Computed values

transition-state theory on HSE06-D3(BJ)//r2SCAN+rVV10 predicts that the etch step (*C)3Si(OH) + HF(g) + H2O(g) → (*C)3SiF + H2O(g) + H2O(g) (HF replacing OH, with H2O as the proton's relay) on 4H-SiC(0001), with one OH on each top Si atom (0.98 nm² cell) (remark: r2SCAN+rVV10 missed its lab check on barriers; on the hexagonally stacked one of this polytype's two terraces) has a log10 of the rate constant in s⁻¹ for reaction from the adsorbed state at 25 °C of -16.9, a log10 of the rate constant in s⁻¹ for reaction from the adsorbed state at 250 °C of -5.1 and a log10 of the rate constant in s⁻¹ for reaction from the adsorbed state at 600 °C of 1.1.
transition-state theory on HSE06-D3(BJ)//r2SCAN+rVV10 gives the reaction SnH3* → SnH* + H2(g) (elimination from an adsorbed fragment; the group's H leaves with one of its own H atoms) at the two atoms of one dimer (Ge-SnH3 and Ge-H) on otherwise H-terminated Ge(001)-(2×1) (2.56 nm² surface cell) (remark: not checked against measurements; a higher saddle may lie on the way; a lower path may exist; the surface rearranged as it relaxed) a log10 of the rate constant in s⁻¹ at 300 °C of 0.7, a log10 of the rate constant in s⁻¹ at 400 °C of 2.5 and a log10 of the rate constant in s⁻¹ at 500 °C of 3.8.
transition-state theory on ωB97M-V//r2SCAN+rVV10 gives the etch step (*N)SiF3 + HF(g) + NH3(g) → *NH + NH3(g) + SiF4(g) (HF breaking the last Si-N back bond, with NH3 as the proton's relay; once the site has reacted with 2 HF; the site also has a dative bond) on β-Si3N4(0001) with a NH2 coverage of 6.0 nm⁻² and a NH coverage of 6.0 nm⁻² (1.50 nm² surface cell) (remark: r2SCAN+rVV10 missed its lab check on barriers; the reference surface relaxed to a lower form) a log10 of the rate constant (s⁻¹) from the adsorbed state at 25 °C of -2.9, a log10 of the rate constant (s⁻¹) from the adsorbed state at 250 °C of 3.6 and a log10 of the rate constant (s⁻¹) from the adsorbed state at 600 °C of 7.0.
transition-state theory on RPBE//r2SCAN+rVV10 predicts that the reaction H2O(g) → OH* + H* (dissociative adsorption; OH goes to the Al rest atom and H to the Al adatom) at an adatom and the nearest rest atom (bare Al and bare Al) on otherwise bare AlN(0001) with a 2x2 array of Al adatoms (1.00 nm² supercell) (remark: r2SCAN+rVV10 missed its lab check on barriers) has a log10 of the rate constant (s⁻¹) for reaction from the adsorbed state at 1100 °C of 12.4 and a log10 of the rate constant (s⁻¹) for reaction from the adsorbed state at 1350 °C of 12.6.
transition-state theory on r2SCAN+rVV10 predicts that the etch step (*O)2SiF2 + H2O(g) + H2O(g) → (*O)SiF2(OH) + *OH + H2O(g) (H2O breaking the Si-O back bond, with a second H2O as the proton's relay) on α-quartz SiO2(0001) with 9.7 geminal silanols per nm² (1.44 nm² cell) (remark: this method missed its lab check on barriers) has a log10 of the rate constant in s⁻¹ for reaction from the adsorbed state at 25 °C of -11.5, a log10 of the rate constant in s⁻¹ for reaction from the adsorbed state at 250 °C of -2.4 and a log10 of the rate constant in s⁻¹ for reaction from the adsorbed state at 600 °C of 2.2.
transition-state theory on HSE06-D3(BJ)//r2SCAN+rVV10 gives the reaction Be (adatom) + Al (top layer) → Be (top layer) + Al (adatom) (an adatom's exchange into the top layer) on clean AlAs (110) (1.36 nm² surface cell) (remark: not checked against measurements) a log10 of the rate constant in s⁻¹ at 400 °C of 8.7, a log10 of the rate constant in s⁻¹ at 550 °C of 9.5 and a log10 of the rate constant in s⁻¹ at 700 °C of 10.0.
transition-state theory on RPBE//r2SCAN+rVV10 predicts that the reaction BH2* → BH* + H* (decomposition of an adsorbed fragment; the group's H moves to a surface Si atom that is three or more bonds from its site, and its B atom bonds to a surface Si atom that is two bonds from its site) at the two atoms of one dimer (Si-BH2 and Si-H) on otherwise clean Si(001)-2x1 strained in plane by +3.0% (2.51 nm² surface cell) (remark: r2SCAN+rVV10 missed its lab check on barriers; a bare dimer is flat rather than buckled in some state; a spin crossing wasn't calculated; on this stretched face a flat dimer may be lower; the surface rearranged as it relaxed) has a log10 of the rate constant in s⁻¹ at 400 °C of -2.0, a log10 of the rate constant in s⁻¹ at 600 °C of 1.5, a log10 of the rate constant in s⁻¹ at 800 °C of 3.7 and a log10 of the rate constant in s⁻¹ at 1000 °C of 5.3.
transition-state theory on r2SCAN+rVV10 predicts that the reaction AsH2* + H* → AsH* + H2(g) (elimination from an adsorbed fragment; the group's H leaves with the other site's H) at the two atoms of one dimer (Ge-AsH2 and Ge-H) on otherwise H-covered Si(001)-2×1 (2.36 nm² cell) (remark: not checked against measurements; a spin crossing wasn't calculated) has a log10 of the rate constant in s⁻¹ at 400 °C of 0.8, a log10 of the rate constant in s⁻¹ at 600 °C of 3.9, a log10 of the rate constant in s⁻¹ at 800 °C of 5.8 and a log10 of the rate constant in s⁻¹ at 1000 °C of 7.2.